| Crystal | System | Functional | Remark | Result |
|---|---|---|---|---|
| the gas-phase reaction ZrCp2Cl2 + HF → ZrCpFCl2 + CpH | - | PBE0-D3(BJ) | not checked against measurements; the barrier from the reactants' complex may be much higher | single-step enthalpy barrier at 298 K from separated reactants 83.2 kJ/mol; S(TS) − ΣS(separated reactants) at 298 K and 1 bar, one step -147 J/(mol K) |
| homogeneous gas-phase silylation step MoCl5 + SiH2Cl2 → Mo(SiHCl2)Cl4 + HCl | - | r²SCAN-D4//ωB97X-D3(BJ) (ωB97X-V for some structures) | not checked against measurements | enthalpic barrier at 298 K from infinitely separated reactants along the doublet reaction path 80.7 kJ/mol |
| gas-phase reaction CoCp(CO)2 + HF → CoF(CO)2 + CpH | - | ωB97M(2)//PBE0-D3(BJ) | not checked against measurements; the saddle lies below the separated products; far from the other functionals; the products need a change of spin; the barrier from the reactants' complex may be much higher | single-step enthalpy barrier at 298 K from separated reactants 199.1 kJ/mol |
| the gas-phase addition MoO2Br2 + HI → MoO(OH)Br2I | - | ωB97M-V//ωB97X-D3(BJ) | not checked against measurements; part of the path wasn't followed, so the barrier may be higher | ΔH‡(298 K) relative to separated reactants on the singlet surface 68.1 kJ/mol |
| gas-phase reaction PtHMe(cod) → Pt(cod) + CH4 | cod: 1,5-cyclooctadiene | r²SCAN-D4//PBE0-D3(BJ) | not checked against measurements; the saddle lies below the separated products | H_TS − H_reactants at 298 K, single step 119.3 kJ/mol |
| gas-phase reaction SiCl3(CH2CH2CH3) + Si(OSiH3)3 → SiCl2(CH2CH2CH3) + SiCl(OSiH3)3 | second reactant: a molecular model of an E′ centre, which is a threefold Si with an unpaired electron; surface modeled: silica | r²SCAN-D4//ωB97X-D3(BJ) | not checked against measurements | enthalpic barrier at 298 K from infinitely separated reactants along the doublet reaction path 39.6 kJ/mol |
| homogeneous gas-phase silylation step SnCl4 + Si2H6 → Sn(SiH3)Cl3 + SiH3Cl | - | r²SCAN-D4//ωB97X-D3(BJ) | not checked against measurements | ΔH‡(298 K) relative to separated reactants on the singlet surface 153.1 kJ/mol |
| gas-phase protolysis Ir(acac)(CO)2 + N2H4 → Ir(NH2NH)(CO)2 + Hacac | Hacac: acetylacetone (enol), acac: acetylacetonate | PW6B95-D3(BJ)//ωB97X-D3(BJ) | the same calculation in ωB97M-V missed its lab check on activation energies | ΔH‡(298 K) relative to separated reactants on the singlet surface 87.2 kJ/mol |
| the gas-phase reaction Hf(iBu)4 → HfH(iBu)3 + Me2C=CH2 | - | ωB97M(2)//PBE0-D3(BJ) | not checked against measurements; the saddle lies below the separated products | H_TS − H_reactants at 298 K, single step 97.3 kJ/mol |
| gas-phase reaction SnMe3(NHiPr) → SnHMe3 + HN=CMe2 | - | PBE0-D3(BJ) | not checked against measurements | H_TS − H_reactants at 298 K, single step 225.7 kJ/mol; ΔS‡ (298 K, 1 bar), one step -11 J/(mol K) |
| vapor-phase oxidative addition reaction between Ir(acac)(CO)2 and CH3CH2I yielding Ir(C2H5)(acac)I(CO)2 | acac: acetylacetonate | r²SCAN-D4//ωB97X-D3(BJ) | the same calculation in ωB97M-V missed its lab check on activation energies; backside and radical paths weren't searched | ΔH‡(298 K) relative to separated reactants on the singlet surface 150.3 kJ/mol |
| gas-phase reaction SiH(NMe2)3 → SiH2(NMe2)2 + MeN=CH2 | - | ωB97M(2)//PBE0-D3(BJ) | not checked against measurements | H_TS − H_reactants at 298 K, single step 313.4 kJ/mol |
| gas-phase reaction MoH2Cp2 + HOSiH2OSiH2OH → MoH(OSiH2OSiH2OH)Cp2 + H2 | path: proton relay through the neighboring OH; second reactant: a molecular model of a pair of neighbouring silanols; surface modeled: silica | PBE0-D3(BJ)//ωB97X-D3(BJ) | not checked against measurements; the direct proton transfer may be lower | ΔH‡(298 K) relative to separated reactants on the singlet surface 150.9 kJ/mol |
| gas-phase reaction Al(CH3CH(CH2)CH3)2(acac) → Al(CH3C(O)CHC(CH2)O)(CH3CH(CH2)CH3) + CH3CH(CH3)CH3 | acac: acetylacetonate | ωB97M-V//PBE0-D3(BJ) | this method missed its lab check on main-group barriers | transition-state enthalpy relative to reactants at 298 K, one step 222.4 kJ/mol |
| the gas-phase reaction Si2H6 → SiH(SiH3) + H2 | - | ωB97M-V//PBE0-D3(BJ) | this method missed its lab check; the saddle lies below the separated products | H_TS − H_reactants at 298 K, single step 208.9 kJ/mol; ΔG^‡ for one step at 298 K, 1 bar 203 kJ/mol; ΔG^‡ for one step at 500 K, 1 bar 199 kJ/mol; ΔG^‡ for one step at 700 K, 1 bar 195 kJ/mol |
| gas-phase reaction InH2(OH) → InH + H2O | - | CCSD(T)//PBE0-D3(BJ) | not checked against measurements | H_TS − H_reactants at 298 K, single step 185.7 kJ/mol |